* Bi2Mg9Te6 (I213, No. 199), (211) face: r2SCAN+rVV10 (remark: may be polar) surface energy 0.50 J/m2
* SrCaAu2As2 (P-3m1), (11-24) surface: r2SCAN+rVV10 surface energy 0.88 J/m2